Crystal	Case	Method	Remark	Result
T-phase (P42/nmc) ZrO₂ (100) film with 8 layers of metal ions and vacuum on both sides	Miller indices referred to a 3.6 × 3.6 × 5.2 Å cell, 5 H₂O adsorbed per 37 Å² surface cell on each side	r2SCAN+rVV10	not checked against measurements	mean cation–anion bond length in cation layer 1 (numbered from the surface, average of the two faces) 2.117 Å; mean cation–anion bond length in cation layer 2 (numbered from the surface, average of the two faces) 2.162 Å; mean cation–anion bond length in cation layer 3 (numbered from the surface, average of the two faces) 2.158 Å; mean cation–anion bond length in cation layer 4 (numbered from the surface, average of the two faces) 2.158 Å
tin cluster (n = 5) on a graphene support	lowest-energy geometry found, no chemical reaction with the support	rev-vdW-DF2	the same calculation in r2SCAN+rVV10 missed its lab check	energy per atom to break the cluster up completely into isolated adatoms on the surface 2.09 eV; single-atom removal energy, referenced to an isolated adatom on the surface 2.56 eV; ΔE of fission into supported clusters of size 3 and 2 3.78 eV